orthorhombic Mn$_7$ZrO$_{12}$ (space group Immm) by r²SCAN -> net moment 0.95 μB per atom
W2Co2NiSi (space group Cmcm) by r²SCAN -> density 13.13 g/cm³, cohesive energy 6.02 eV/atom, states at Fermi level 0.737 per eV per atom
orthorhombic LaTcRh$_2$Si$_2$ (space group Cmmm) by PET-MAD, harmonic (on a structure that the potential relaxed and DFT didn't) -> lowest optical phonon at Γ (negative if imaginary) by a learned potential 75 cm⁻¹, highest phonon at Γ without the LO shift by a learned potential 417 cm⁻¹, lowest phonon among the waves that double the cell (negative if imaginary) by a learned potential -102 cm⁻¹, most imaginary phonon (negative, or 0 if there is none) by a learned potential -102 cm⁻¹, top of the phonon spectrum by a learned potential 454 cm⁻¹
monoclinic Li$_2$ZrBr$_4$Cl$_2$ (space group C2/m) by r²SCAN -> volume 27.0 Å³ per atom